DFT results

With r2SCAN meta-GGA, we obtain for the Hf-Co-Cu-Al compound HfCoCuAl (P-3m1) a states at Fermi level with spin-orbit coupling of 0.49 per eV per atom and a cohesive energy with spin-orbit coupling of 4.91 eV/atom.
With r2SCAN meta-GGA, we obtain for the Fe-Au compound FeAu2 (I4/mmm) a states at Fermi level with spin-orbit coupling of 0.58 per eV per atom.